Calculated properties

[DFT-r2SCAN] Al1 Pt9 Y2 (space group Cmmm): mean Bader charge (Y) = 1.95 e, mean Bader charge (Pt) = -0.67 e, mean Bader charge (Al) = 2.12 e